DFT results

CaCd2C3N6 (space group C2/m, #12) | HSE06 (remark: doubtful: it includes the strain energy of another functional's geometry) | energy of mixing from CdCN2 and CaCN2 in the R-3m structure -0.217 meV/atom